First-principles data

pyrrole adsorbed on amorphous SiO2 with 4.1 OH per nm², coverage 0.69 × 10¹⁴ cm⁻², molecular state by r²SCAN+rVV10 (remark: one small patch, and a learned potential made the glass; the surface is metastable, as it has a lower form) → net QTAIM charge of the adsorbate 0.08 e, adsorption-induced vacuum level shift 0.16 eV
H₂Se on NH-terminated TiN(111), with 1 ML NH in the next-layer N sites, coverage 1.08 × 10¹⁴ cm⁻², molecular state by r²SCAN+rVV10 (remark: an idealized termination) → net QTAIM charge of the adsorbate -0.01 e, ΔWF on adsorption 0.39 eV
adsorbed HfCl₄ on a bare monoclinic ZrO₂ (1̄11) surface, coverage 0.75 × 10¹⁴ cm⁻², molecular state by r²SCAN+rVV10 (remark: partly dissociated, with a bond stretched by over 18%) → net QTAIM charge of the adsorbate -0.21 e, adsorption-induced vacuum level shift 0.94 eV
dicobalt hexacarbonyl tert-butylacetylene adsorbed on Mo(110), with half a layer of O in threefold hollows (2×1), coverage 0.55 per nm², intact by r²SCAN+rVV10 (remark: at best metastable, as a reacted form is lower in r2SCAN+rVV10) → net QTAIM charge of the adsorbate -1.62 e, ΔWF on adsorption -0.18 eV
Ru(101̄5) with adsorbed cyclo-C(CH₂CH₃)CH₂CH₂CH₂CHCH by rev-vdW-DF2 → net atoms-in-molecules (AIM) charge of the adsorbate -0.27 e, change in work function due to adsorption of one adsorbate per 1.35 nm² -0.70 eV, highest-frequency harmonic mode of the adsorbate 3036 cm⁻¹
flake-C13 adsorbed on Ir(111), flake-C13: three fused rings of six bare carbon atoms, around one that they share by rev-vdW-DF2 → net atoms-in-molecules (AIM) charge of the adsorbate -1.61 e, change in work function due to adsorption of one adsorbate per 1.61 nm² -0.25 eV, highest-frequency harmonic mode of the adsorbate 1287 cm⁻¹
CH₂C(CH₂)C(CH₂)CH₂/RuAl(100) (Al-terminated) by rev-vdW-DF2 → net atoms-in-molecules (AIM) charge of the adsorbate -1.98 e, change in work function due to adsorption of one adsorbate per 1.07 nm² 0.33 eV, highest-frequency harmonic mode of the adsorbate 3080 cm⁻¹
AlCl₃ on Si(100)-(2×1) with each dimer atom capped by a single Br, coverage 0.85 × 10¹⁴ cm⁻², molecular state by r²SCAN+rVV10 → net QTAIM charge of the adsorbate -0.01 e, adsorption-induced vacuum level shift 0.75 eV
Cl₂ on the bare MgO(100) surface, coverage 0.71 × 10¹⁴ cm⁻², molecular state by r²SCAN+rVV10 → net QTAIM charge of the adsorbate -0.32 e, adsorption-induced vacuum level shift 0.80 eV
NH₂NH on the (111) surface of copper by rev-vdW-DF2 → net atoms-in-molecules (AIM) charge of the adsorbate -0.38 e, change in work function due to adsorption of one adsorbate per 0.9 nm² -1.02 eV, highest-frequency harmonic mode of the adsorbate 3363 cm⁻¹
SiH₂OC(CH₃)(CHC(CH₃)(O)) on CoSi₂(110), mixed Co/Si termination by rev-vdW-DF2 → net atoms-in-molecules (AIM) charge of the adsorbate -1.77 e, change in work function due to adsorption of one adsorbate per 1.21 nm² -0.74 eV, highest-frequency harmonic mode of the adsorbate 3032 cm⁻¹
atomic I adsorbed on Si-terminated C54-TiSi2(111) precovered with 17.6 Ti per nm², 1.36 nm² cell by rev-vdW-DF2 (remark: the program warned about an electronic state) → net atoms-in-molecules (AIM) charge of the adsorbate -0.70 e, adsorption-induced work function shift Δφ 0.13 eV, highest-frequency harmonic mode of the adsorbate 98 cm⁻¹
H₂O on the fully Ge–H terminated Ge(110) surface, coverage 0.74 × 10¹⁴ cm⁻², molecular state by r²SCAN+rVV10 → net QTAIM charge of the adsorbate -0.01 e, adsorption-induced vacuum level shift -0.01 eV
Rh(CH3C(O)CHC(CH2)O)(acac)2 adsorbed on Si-terminated MnP-type RhSi(011) (axes b < a < c), acac: acetylacetonate by rev-vdW-DF2 → net atoms-in-molecules (AIM) charge of the adsorbate -2.13 e, change in work function due to adsorption of one adsorbate per 1.58 nm² -1.29 eV, highest-frequency harmonic mode of the adsorbate 3102 cm⁻¹
Sn(NMe2)4 adsorbed on bare Rh(111), coverage 1.01 × 10¹⁴ cm⁻², molecular state by r²SCAN+rVV10 (remark: partly dissociated, with a bond stretched by over 18%; at best metastable, as a reacted form is lower in r2SCAN+rVV10) → net QTAIM charge of the adsorbate -0.05 e, ΔWF on adsorption -1.14 eV
adsorbed CHCHCHCHCCHCHCH on Al-terminated θ-CuAl₂(001) by rev-vdW-DF2 → net atoms-in-molecules (AIM) charge of the adsorbate -3.65 e, change in work function due to adsorption of one adsorbate per 1.46 nm² -0.08 eV, highest-frequency harmonic mode of the adsorbate 3016 cm⁻¹